DFT results

formula, space group, case, theory, remark, result
Ru(0001) surface covered by disordered RuO2 with 3.8 OH/nm² (Ru native-oxide model), -, "tricarbonyl(trimethylenemethane)ruthenium adsorbed on a full inhibitor layer of acetic acid (bound by AcOH + OH* → C2H3O2* + H2O; 3.8 per nm²), in-plane cell area 1.57 nm²", rev-vdW-DF2//r2SCAN+rVV10, not checked against measurements; its electronic state is in doubt; one patch of a glass that a learned potential made, molecular adsorption energy (negative if bound) -0.74 eV
amorphous InGaZnO4 cooled from the melt at 3 K/ps, -, "Zn atom (bonded to 4 O; 2.73 Å from the defect) at an O vacancy (charge 0; the missing O was bonded to 3 In and 1 Zn; nearest metals In at 1.4 Å, In at 2.0 Å, In at 2.7 Å, Zn at 2.7 Å and Ga at 3.1 Å)", HSE06 on r2SCAN geometries, such values missed their lab check; a learned potential made the glass; it may ionize in a larger cell, ⁶⁷Zn quadrupolar coupling constant C_Q 21.4 MHz
amorphous HfO2 with a surface OH density of 6.7 nm⁻², -, "F atom (bonded to C, and to Hf of the surface) of intact adsorbed CHF3, adsorbed at a surface density of 0.84 × 10¹⁴ per cm²", r2SCAN+rVV10, "one small patch, and a learned potential made the glass", F–C bond length 1.36 angstrom; F(adsorbate)-Hf(surface) bond distance 2.69 angstrom; vertical offset Δz from the highest non-H atom of the pre-adsorption surface -1.2 angstrom
Au_4 adsorbed on pristine β-Si3N4(0001), -, "most stable cluster geometry obtained, surface reaction not included", HSE06+D3(BJ)//r2SCAN+rVV10, "the same calculation in r2SCAN+rVV10 missed its lab check; the surface is metastable, as it has a lower form", "average adatom–adatom binding energy per atom of the cluster, isolated-adatom reference (positive = attractive) 0.59 eV; mean adsorption energy per atom relative to free atoms (positive = exothermic) 3.09 eV; binding energy relative to separate adsorbed clusters of 2 and 2 atoms (positive if bound) 0.19 eV"
Σ51 (551)[1-10] symmetric tilt grain boundary in bcc Mo, -, -, RPBE, the same calculation in r2SCAN missed its lab check, GB energy 1.608 J m-2
amorphous SiO2 surface with 4.1 OH groups per nm², -, "band of the rock of CH3 bonded to Si (mixed with the antisymmetric Si-C stretch of CH3 bonded to Si; motion of the slab's own bonds; the 3rd highest in wavenumber of 3 such; 3 modes per cell) at the reacting site after the step O-H* + SiMe3Cl → O-SiMe3* + HCl, 1.5 nm² per periodic cell", DFT-PBEsol, "not checked against measurements; one small patch, and a learned potential made the glass; the product may have lower forms; less sure, as it couples to atoms that were held", infrared band strength per cell for out-of-plane polarisation 42 km/mol
the reaction CNH2* → CNH* + H* on Ru(10-11), -, -, RPBE//rev-vdW-DF2, -, transition-state energy relative to the adsorbed reactant 1.27 eV
hydrogen interstitial close to the amorphous ZrO2/amorphous Al2O3 interface, -, "0.6 Å deep in the amorphous Al2O3 measured from interface #1, number of bonds: 1 to O for charge +1 e, 2 to Zr for charge -1 e", DFT-r2SCAN, one site in one model; one charge is only metastable; the same calculation in HSE06 missed its lab check, (+1/0) charge transition level above the a-ZrO2 VBM 4.45 eV
a free-standing (100) film of 5 cation layers cut from rutile (P42/mnm) TiO2, -, bare, one-shot HSE06 on r2SCAN+rVV10 orbitals and geometries, not checked against measurements; one-shot gaps come out too wide in this compound; the k-mesh can miss a band edge, bulk-referenced electron affinity (average of the two surfaces) 4.58 eV
interstitial nickel within the layer of free-standing single-layer 2H-MoS2, -, -, rev-vdW-DF2, the same atoms are lower as another defect; such values missed their lab check, (+/0) level relative to the valence band maximum 0.07 eV; (+/0) level's depth below the conduction band minimum 1.66 eV; ε(+1/0) − E_vac -6.09 eV
amorphous oxide of In and Zn in the atomic ratio 5:1, -, "In atom (bonded to 5 O; 3.65 Å from the defect) at an O vacancy holding one H (charge +1; as H on metal; the missing O was bonded to 4 In; nearest metals In at 2.0 Å, In at 2.2 Å, In at 2.8 Å, In at 3.0 Å and In at 3.6 Å)", DFT-r2SCAN, "such values missed their lab check, which had only other elements; a learned potential made the glass", QCC C_Q for In-115 201 MHz; electric field gradient asymmetry parameter 0.48
CH2CH_ads → C2H2_ads + H_ads on silicon-terminated tetragonal MoSi2(112), -, -, RPBE//rev-vdW-DF2, the surface itself rearranges, transition-state energy relative to the adsorbed reactant 1.77 eV
TiF2 + H channel of gas-phase TiHF2 dissociation, -, -, r2SCAN-D4//ωB97X-D3(BJ), not checked against measurements, dissociation energy at 0 K 2.76 eV
"cleavage of bromine from surface-bound MoO2Br2, with MoO2Br and Br both staying adsorbed, on Mo3Si(110) terminated by silicon", -, -, harmonic transition-state theory on rev-vdW-DF2, this method missed its lab check on barriers; it probably has a faster way to split, "log10 of the forward rate constant in s⁻¹ at 200 °C 8.0; log10 of the forward rate constant in s⁻¹ at 300 °C 8.9; log10 of the forward rate constant in s⁻¹ at 400 °C 9.5; 300 °C reverse rate constant per site at unit coverages, log10(k/s⁻¹) 8.6; base-10 logarithm of the reactive sticking coefficient at 300 °C 0.0"
Si-Si scission by HF2⁻(aq) (Si model cluster: SiH2(OH)-SiH2SiH3), -, "plus 3 explicit H2O, etchant conc. 1 M, proceeding associatively", ωB97M-V/SMD//B3LYP-D4, this method missed its lab check, "complexation free energy at 25 °C (reactant complex minus separated reactants) 19.6 kJ/mol; Gibbs energy of activation Δ‡G for TS1 measured from the isolated reactants (formation of the Si-F bond, 25 °C) 49.2 kJ/mol; G_rel of the 1st intermediate (adduct, T = 25 °C, referenced to separated reactants) 31.0 kJ/mol; relative Gibbs energy of TS2 (Si-Si cleavage, 25 °C, separated reactants = 0) 53.1 kJ/mol; ΔG of the second intermediate vs. separated reactants (bond broken, new group bound to the center, 25 °C) 38.0 kJ/mol; G(TS3, 2 H transfers) − ΣG(isolated reactants) at 25 °C 47.7 kJ/mol"
Si(001)-2×1 with adsorbed H on all spectator sites, -, "band of the Ge-H stretch of GeH2 bonded to two Si (the higher in wavenumber of 2 such; one mode per cell) at the reacting site before the step Cl* + H* → HCl(g) (with one atom from each of two neighbouring top atoms that aren't dimerised (SiH-Cl and GeH-H); each site atom also has an outer H), 2.4 nm² per periodic cell", DFT-PBEsol, -, harmonic vibrational wavenumber ν̃ 2074 cm^-1
cubic niobium carbide, -, DFT-r2SCAN optimised crystal structure, DFT-r2SCAN, -, ballistic conductance per unit area across the (001) plane 0.920 ×10¹⁵ S/m²; ballistic conductance per unit area across the (110) plane 1.05 ×10¹⁵ S/m²; ballistic conductance per unit area across the (111) plane 1.11 ×10¹⁵ S/m²
cubic Y2O3, Ia-3, "Sn on Y's site, on the 8a site with 6 O neighbours at a mean 2.28 Å", DD-RSH-CAM, a charge may not be stable; the carriers may be the host's own; this method missed its lab check on levels, "zero-phonon line for hole capture in charge state -2 6.33 eV; E_rel (h⁺ capture at q = -2) 1.38 eV; mean phonon energy of the q → q + 1 hole-capture transition with q = -2 44 meV; Huang–Rhys factor S (lower bound, hole capture, q = -2) 31.4; crossing-point barrier for nonradiative multiphonon hole capture by the center in charge state -2 4.47 eV; photoluminescence peak energy for radiative recombination of a valence-band hole with the defect in charge state -2 4.96 eV"
hydroxylated α-Al2O3(0001) surface (15.3 bridging OH nm⁻²), -, "reaction O-H* + ZrCp(NMe2)3 → O-Zr(C5H5)(NMe2)2* + HNMe2 (first ligand exchange), in-plane supercell area 1.37 nm²", r2SCAN+rVV10, not checked against measurements, "E_ads of the unreacted molecule (negative = bound) -1.04 eV; ΔE_rxn from the separated reactants to the separated products -0.72 eV; reaction energy at the most stable site found, from separated reactants to separated products -1.34 eV; reaction energy ΔE, separated reactants → adsorbed products (before desorption) -0.32 eV"
V_O near the a-SiO2/a-InGaZnO4 interface, -, "0.7 Å deep in a-InGaZnO4 from interface 2, bonded to 1 In, 1 Si and 1 Zn, for EF at the valence band edge of a-InGaZnO4 and O2 molecules as the reservoir", DFT-r2SCAN, one site in one model; not checked against measurements, formation energy (q = +1) 4.20 eV; formation energy (q = 0) 4.99 eV
the reaction SiH4* + Cl* → SiH3* + HCl* on Si-terminated tetragonal WSi2(112), -, -, rev-vdW-DF2, -, "d(Si–H) at the transition state for the bond being cleaved 1.80 angstrom; transition-state H–Cl distance for the bond being formed 1.72 angstrom; absolute value of the transition-state imaginary frequency, frozen slab 782 cm^-1; q_ads(TS), net Bader charge -0.39 e; ZPE correction to Ea,fwd -0.09 eV"
Al-doped orthorhombic Pbcn HfO2 with 6.25% of cation sites doped and charge-compensating O vacancies on 1.56% of O sites, -, "fully relaxed Hf30Al2O63 supercell, one special quasi-random structure", DFT-r2SCAN, not checked against measurements, calculated E_gap (counting any defect levels) 4.3 eV
"InP(110) surface carrying 16.3 adsorbed chlorine atoms per nm², with no adsorbates beforehand", -, 1.47 nm² slab cell, r2SCAN+rVV10, "a rebuilt layer, which a real surface needn't reach", "initial-state mean Bader charge of the surface indium atoms that go on to bond 1 added Cl 0.93 e; average Bader charge on surface In atoms with 1 added Cl, after surface modification 1.11 e; average backbond length to P before the modification for surface In bound to 1 of the added Cl (intact backbonds only) 2.563 angstrom; dbb(In–P), mean over intact back bonds, after modification, surface In bonded to 1 added Cl 2.521 angstrom"
reaction Co(acac)3(g) + 2 Si2Cl6(g) + 3/2 H2(g) → CoSi(s) + 3 SiCl4(g) + 6 C2H4(g) + 3 CO2(g), -, acac: acetylacetonate, optB88-vdW//rev-vdW-DF2, "this method missed its lab check, putting depositions too far uphill", ΔE_elec of reaction 3.10 eV; Gibbs free energy of reaction at 200 °C and 1 bar partial pressure of each gas -2.82 eV; Gibbs free energy of reaction at 300 °C and 1 bar partial pressure of each gas -3.97 eV; Gibbs free energy of reaction at 400 °C and 1 bar partial pressure of each gas -5.10 eV
a-InGaZnO (In:Ga:Zn = 1:1:2), -, "In atom (bonded to 5 O; 3.18 Å from the defect) at an O vacancy holding one H (charge +1; as H on metal; the missing O was bonded to 2 Ga and 1 Zn; nearest metals Ga at 1.7 Å, Ga at 1.9 Å, Zn at 2.0 Å, In at 3.2 Å and Zn at 3.4 Å)", HSE06 on r2SCAN geometries, "such values missed their lab check, which had only other elements; a learned potential made the glass", QCC C_Q for In-115 -337 MHz